DFT results

The (100) surface of Nb3Ge2 (P4/mbm) (13.6 Å film) was studied in mBEEF, where its electron work function equals 4.3 eV.

Within TASK, ordered ScHf0.25Zr0.75IrCo (P-43m, No. 215) is found to have a mean density of states in a window of roughly ±0.4 eV centred on EF of 0.312 states/eV per atom, a spin polarization near the Fermi level of 58.26 % and a maximum spin magnetic moment on a single atom of 1.585 Bohr magnetons.

Within HSE, the point defect As_Se (site 1 of 2) in cadmium selenide (Pmmn, No. 59) (1 in 12) (remark: doubtful: it includes the strain energy of another functional's geometry) is found to have a ΔE_sub of 2.4 eV.

Within GGA-PBEsol, CoAg2Cu (Pmm2, No. 25) is found to have an enthalpy of formation of 0.3 eV/atom.

Within GAM, a neutral Zn-on-Ru antisite in Hf2RuZn (P4/mmm) (32-atom cell, from the pure elements) is found to have a ΔEf of 1.3 eV.

Within HSE, the point defect O_F in AgTeF6 (P-31c, No. 163) (1 in 24) is found to have a mean density of states in a window of roughly ±0.4 eV centred on EF of 0.158 states/eV per atom.

The (110) surface plane of Hf3Au5 (P4/mmm, No. 123) (9.9 Å film) was studied in MACE-MPA-0 (machine-learned potential), where its γ_surf equals 1.1 J m-2.

The neutral point defect V_Te in Pd2NiTe6 (P-31m, No. 162) (27-atom cell, from the pure elements) was studied in GGA-PBEsol, where its ΔEf equals 1.6 eV.

Within HSE, a film with its surfaces parallel to the (10-10) planes of ruthenium monoboride (about 12 Å thick, with Ga for the outermost B) is found to have a mean density of states in a window of roughly ±0.2 eV centred on EF of 0.279 states/eV per atom.

The neutral point defect V_Au in BaInAuGe2 (I4mm, No. 107) (25-atom cell, from the pure elements) was studied in r²SCAN, where its ΔEf equals 1.8 eV.

The neutral point defect V_Zn (site 1 of 4) in Hf3CuZn8 (Cm, No. 8) (36-atom cell) was studied in r²SCAN, where its average nearest-neighbor outward relaxation at the defect site equals -0.083 Å and its displacement d_max of the most displaced host atom equals 0.093 Å.

TaNbMoS5Se (P1) was studied in rVV10, where its mean density of states in a window of roughly ±0.4 eV centred on EF equals 0.634 states/eV per atom, its G_VRH equals 29.77 GPa, its Hill-averaged Young's modulus equals 75.15 GPa, its maximum phonon frequency at Γ (simulation cell) equals 370.0 cm-1, its excess enthalpy over a mechanical mixture of Cm Ta2MoS5Se and Cm Nb2MoS5Se equals -0.385 meV atom⁻¹ and its Voigt-Reuss-Hill Poisson ratio ν_VRH equals 0.262.

The point defect C_N (next to 2 Ga and 2 In) in ordered In0.25Ga0.75N (Pmm2, No. 25) (1 in 16) was studied in r²SCAN, where its total magnetic moment per cell equals 1 Bohr magnetons and its maximum spin magnetic moment on a single atom equals 0.410 Bohr magnetons.

Cd substituting for Cu in RbCuTe3 (C2/c) (1 in 6) was studied in PET-OMat-S (machine-learned potential) (remark: doubtful: it relaxed to a cell whose proportions differ from the given one's by over 8%), where its ΔE_sub equals -0.4 eV.

The neutral point defect Zr_Ge in ZrNbGe2Sb2 (P4mm, No. 99) (24-atom cell, from the pure elements) was studied in LAK (remark: doubtful: it includes the strain energy of another functional's geometry), where its ΔEf equals 2.1 eV.

The (110) surface of CsAlSe2 (Ama2) (13.8 Å film) was studied in GGA-PBEsol, where its E_vac − E_VBM equals 5.0 eV.

Within SevenNet-0 (machine-learned potential), ordered Ba0.5Sr0.25Ca0.25TiO3 (I4mm, No. 107) is found to have a volume of 13 A^3/atom.

Fe substituting for Co in RhCoAl2 (Fm-3m) (1 in 8) was studied in r²SCAN+rVV10, where its ΔE_sub equals 0.5 eV.

Within r²SCAN, the (100) surface plane of CaIr2GaSi (P4/nmm, No. 129) (4.1 Å film) (remark: doubtful) is found to have a mean density of states in a window of roughly ±0.2 eV centred on EF of 0.481 states/eV per atom.

Within GGA-PBEsol, the point defect P_C in CrHfCN (P4/mmm, No. 123) (1 in 8) is found to have a mean density of states in a window of roughly ±0.4 eV centred on EF of 0.373 states/eV per atom, a total magnetic moment per cell of 0.000 Bohr magnetons and a maximum spin magnetic moment on a single atom of 2.289 Bohr magnetons.

The point defect S_O (next to 2 Ta) in cubic pyrochlore calcium pyrotantalate (1 in 28) was studied in MACE-MPA-0 (machine-learned potential), where its ΔE_sub equals 4.8 eV.

The point defect Cr_W in ε-Fe2N-type ditungsten carbide (1 in 18) was studied in r²SCAN, where its mean density of states in a window of roughly ±0.4 eV centred on EF equals 0.557 states/eV per atom.

Ag3Au2In (P1) was studied in r²SCAN, where its mean density of states in a window of roughly ±0.4 eV centred on EF equals 0.281 states/eV per atom and its excess enthalpy over a mechanical mixture of R32 Ag5In and R32 Au5In equals -51.06 meV atom⁻¹.

Within GGA-PBEsol, the neutral point defect V_Si in CaFe2Si2 (I4/mmm, No. 139) (25-atom cell, from the pure elements) is found to have a ΔEf of 3.2 eV.

Within HISS, the point defect Pd_Ag (7-fold site) in FeAg3F7 (Cm, No. 8) (1 in 9) is found to have a total magnetic moment per cell of 11 Bohr magnetons and a maximum spin magnetic moment on a single atom of 4.297 Bohr magnetons.

Within GGA-PBEsol, the point defect C_N in ScHfN2 (P6_3/mmc, No. 194) (1 in 16) is found to have a mean density of states in a window of roughly ±0.4 eV centred on EF of 0.247 states/eV per atom.

CrRh2Sb (I4/mmm) was studied in GGA-PBEsol, where its mean density of states in a window of roughly ±0.4 eV centred on EF equals 0.614 states/eV per atom and its maximum spin magnetic moment on a single atom equals 2.968 Bohr magnetons.

MoWIr2Rh6Ni6 (I-42m) was studied in MACE-MPA-0 (machine-learned potential), where its B0 equals 257 GPa.

The neutral point defect V_Ga in PtPdAgGa (P4mm, No. 99) (32-atom cell) was studied in HSE, where its mean density of states in a window of roughly ±0.4 eV centred on EF equals 0.221 states/eV per atom.

Within r²SCAN, the neutral point defect Fe_Mg in Mg2FeO4 (Fddd, No. 70) (28-atom cell, from the pure elements) (remark: doubtful) is found to have a ΔEf of 0.3 eV.

The (010) surface plane of TlHfSe2Cl (P2_1/m, No. 11) (11.3 Å film) was studied in N12 (remark: doubtful: it includes the strain energy of another functional's geometry), where its γ_surf equals 0.2 J m-2.

ZrTa2 (P6_3/mmc, No. 194) was studied in r²SCAN, where its volume equals 20 A^3/atom.